{"formula": "two-atom system of uncharged C and Y in free space", "case": "lowest electronic state found, head-on collision, vs. center-of-mass energy", "xc": "scalar-relativistic ωB97M-V", "remark": "not checked against measurements", "closest-approach distance at 1000 eV [Å]": 0.3953, "closest-approach distance at 3000 eV [Å]": 0.2486}
{"formula": "two-atom system of uncharged N and P in free space", "case": "lowest electronic state found, head-on collision, vs. center-of-mass energy", "xc": "scalar-relativistic MP2", "remark": "not checked against measurements", "closest-approach distance at 1 eV [Å]": 1.155, "closest-approach distance at 3 eV [Å]": 1.126, "closest-approach distance at 10 eV [Å]": 1.050, "closest-approach distance at 30 eV [Å]": 0.926, "closest-approach distance at 100 eV [Å]": 0.723, "closest-approach distance at 300 eV [Å]": 0.4933}
{"formula": "an isolated pair of neutral Y and Hg atoms", "case": "lowest electronic state found, head-on collision, by centre-of-mass energy", "xc": "scalar-relativistic LDA", "remark": "not checked against measurements", "closest-approach distance at 1 eV [Å]": 2.285, "closest-approach distance at 3 eV [Å]": 2.086, "closest-approach distance at 10 eV [Å]": 1.803, "closest-approach distance at 30 eV [Å]": 1.522, "closest-approach distance at 100 eV [Å]": 1.222, "closest-approach distance at 300 eV [Å]": 0.971}
{"formula": "two-atom system of uncharged Nb and Te in free space", "case": "lowest electronic state found, head-on collision, vs. center-of-mass energy", "xc": "scalar-relativistic r2SCAN", "remark": "not checked against measurements", "closest-approach distance at 1000 eV [Å]": 0.705, "closest-approach distance at 3000 eV [Å]": 0.503}
{"formula": "two-atom system of uncharged P and Ni in free space", "case": "lowest electronic state found, head-on collision, vs. center-of-mass energy", "xc": "scalar-relativistic PBE0", "remark": "not checked against measurements", "closest-approach distance at 1 eV [Å]": 1.565, "closest-approach distance at 3 eV [Å]": 1.482, "closest-approach distance at 10 eV [Å]": 1.316, "closest-approach distance at 30 eV [Å]": 1.109, "closest-approach distance at 100 eV [Å]": 0.876, "closest-approach distance at 300 eV [Å]": 0.681}
{"formula": "an isolated pair of neutral Sn and W atoms", "case": "lowest electronic state found, head-on collision, by centre-of-mass energy", "xc": "scalar-relativistic LDA", "remark": "not checked against measurements; lacks spin-orbit coupling, which matters here", "closest-approach distance at 1 eV [Å]": 1.968, "closest-approach distance at 3 eV [Å]": 1.891, "closest-approach distance at 10 eV [Å]": 1.727, "closest-approach distance at 30 eV [Å]": 1.511, "closest-approach distance at 100 eV [Å]": 1.236}
{"formula": "two-atom system of uncharged Tc and I in free space", "case": "lowest electronic state found, head-on collision, vs. center-of-mass energy", "xc": "scalar-relativistic r2SCAN", "remark": "not checked against measurements", "closest-approach distance at 300 eV [Å]": 0.972, "closest-approach distance at 1000 eV [Å]": 0.712, "closest-approach distance at 3000 eV [Å]": 0.512}
{"formula": "two-atom system of uncharged Tc and Au in free space", "case": "lowest electronic state found, head-on collision, vs. center-of-mass energy", "xc": "scalar-relativistic r2SCAN", "remark": "not checked against measurements; r2SCAN's free Tc atom has a configuration that isn't the lowest in CCSD(T)", "closest-approach distance at 1 eV [Å]": 1.949, "closest-approach distance at 3 eV [Å]": 1.866, "closest-approach distance at 10 eV [Å]": 1.692, "closest-approach distance at 30 eV [Å]": 1.472, "closest-approach distance at 100 eV [Å]": 1.203}
{"formula": "an isolated pair of neutral S and Rh atoms", "case": "lowest electronic state found, head-on collision, by centre-of-mass energy", "xc": "scalar-relativistic PBE0", "remark": "not checked against measurements", "closest-approach distance at 1 eV [Å]": 1.605, "closest-approach distance at 3 eV [Å]": 1.545, "closest-approach distance at 10 eV [Å]": 1.413, "closest-approach distance at 30 eV [Å]": 1.229, "closest-approach distance at 100 eV [Å]": 0.999, "closest-approach distance at 300 eV [Å]": 0.786}
{"formula": "two-atom system of uncharged Mn and Nb in free space", "case": "lowest electronic state found, head-on collision, vs. center-of-mass energy", "xc": "scalar-relativistic PBE0", "remark": "not checked against measurements", "closest-approach distance at 1 eV [Å]": 1.602, "closest-approach distance at 3 eV [Å]": 1.509, "closest-approach distance at 10 eV [Å]": 1.364, "closest-approach distance at 30 eV [Å]": 1.199, "closest-approach distance at 100 eV [Å]": 0.988, "closest-approach distance at 300 eV [Å]": 0.793}
{"formula": "an isolated pair of neutral He and Ir atoms", "case": "lowest electronic state found, head-on collision, by centre-of-mass energy", "xc": "scalar-relativistic Hartree-Fock", "remark": "not checked against measurements; lacks spin-orbit coupling, which matters here", "closest-approach distance at 1 eV [Å]": 1.837, "closest-approach distance at 3 eV [Å]": 1.440, "closest-approach distance at 10 eV [Å]": 1.128, "closest-approach distance at 30 eV [Å]": 0.901, "closest-approach distance at 100 eV [Å]": 0.665}
{"formula": "an isolated pair of neutral Si and Lu atoms", "case": "lowest electronic state found, head-on collision, by centre-of-mass energy", "xc": "scalar-relativistic r2SCAN", "remark": "not checked against measurements", "closest-approach distance at 1 eV [Å]": 1.873, "closest-approach distance at 3 eV [Å]": 1.755, "closest-approach distance at 10 eV [Å]": 1.544, "closest-approach distance at 30 eV [Å]": 1.303, "closest-approach distance at 100 eV [Å]": 1.034, "closest-approach distance at 300 eV [Å]": 0.786}